DFT results

Calculations on the (10-10) surface of Gd3Au2In3 (P-62m) with r²SCAN+rVV10 yield a surface energy of 1.3 J/m2.

Calculations on the (001) surface plane of lutetium manganese aluminum oxide (Lu17MnAl6O36) (P1) with r2SCAN yield a surface energy of 1.6 J/m2.

Calculations on the (12-32) surface of CaTi11B24 (R-3m) with r2SCAN yield a surface energy of 3.2 J/m2.

Calculations on a (101)-oriented BaB4S7 surface (Pmn21) with r2SCAN (remark: may be polar) yield a surface energy of 0.5 J/m2.

Calculations on a (130)-oriented intermetallic La2Ni9Al surface (Cmmm) with r2SCAN yield a surface energy of 1.8 J/m2.

Calculations on the (31-1) surface of Fe2Ni8Ge (C2/m) with r2SCAN yield a surface energy of 2.2 J/m2.

With r2SCAN, we obtain for a (10-13)-oriented hcp scandium surface a surface energy of 1.4 J/m2.

Calculations on the (321) surface of Os3Ge7 (Im-3m) with r2SCAN yield a surface energy of 1.3 J/m2.